## α-cristobalite SiO2(101) surface with 4.9 single silanol groups/nm², reaction O-H* + Al(OiPr)3 → O-Al(OiPr)2* + iPrOH (first ligand exchange), 1.63 nm² cell
transition-state theory on HSE06-D3(BJ)//r2SCAN+rVV10 with a ωB97M-V cluster correction results
remark: r2SCAN+rVV10 missed its lab check on barriers; the products lie above the transition state
log10 of the rate constant of crossing the barrier in s⁻¹ (from the adsorbed state, 100 °C): 9.7
log10 of the rate constant of crossing the barrier in s⁻¹ (from the adsorbed state, 200 °C): 10.3
log10 of the rate constant of crossing the barrier in s⁻¹ (from the adsorbed state, 300 °C): 10.6
log10 of the rate constant of crossing the barrier in s⁻¹ (from the adsorbed state, 400 °C): 10.9